MgHfPtPd [No. 216], neutral Hf-on-Pt antisite defect, 32-atom host supercell, chemical potentials taken from the elemental phases
functional: SevenNet-0 (machine-learned potential)
ΔE_f: 2.89 eV

A15 Nb3Pt, Rh dopant on a Pt site, 1/8 substitution
functional: HISS
DOS within ~0.4 eV of E_F: 0.797 states/eV per atom

Sb4SSeTe4, neutral Te vacancy (site 1 of 4) in a sheet, 20 atoms per supercell
functional: LDA
remark: doubtful
E_vac − E_VBM: 4.67 eV

Ag2CuIn4 [No. 12]
functional: PBEsol
formation energy from the elements: -0.02 eV atom⁻¹

MoVSe4 [Pmma]
functional: GAM
DOS within ~0.4 eV of E_F: 0.509 states/eV per atom
spin polarisation in the vicinity of the Fermi level: -20.68 %
largest on-site spin moment: 0.797 μ_B

La2GeMoO8 [No. 82], neutral La vacancy (site 2 of 2), 24 atoms per supercell
functional: HSE06
computed widest DOS gap near the Fermi level E_F: 2.232 eV
computed E_gap (HOMO-LUMO): 0.454 eV
M_tot per cell: 3 μ_B
largest on-site spin moment: 0.649 μ_B

BaBi2O4 [No. 166], two-dimensional crystal, thickness of 3 layers
functional: r2SCAN+rVV10
E_vac − E_CBM: 2.05 eV

AlVO4 [No. 63]
functional: r2SCAN-L
m_h* (harmonic average over directions): 1.990 m0

LaYRu2Zn [No. 8], Hf dopant on an Y site, 1/6 substitution
functional: HISS
DOS within ~0.4 eV of E_F: 0.432 states/eV per atom

VNiGe [No. 62], (001) face, 7.0 Å slab
functional: HSE06
remark: doubtful: it includes the strain energy of another functional's geometry
surface energy γ: 2.18 J m-2

Mo5Ir4Rh [No. 123], (110) face, 3.9 Å slab
functional: HSE06
DOS within ~0.2 eV of E_F: 0.653 states/eV per atom

Hf5ZnSb3 [No. 193], neutral Zn vacancy, 36 atoms per supercell
functional: optPBE-vdW
DOS within ~0.4 eV of E_F: 0.560 states/eV per atom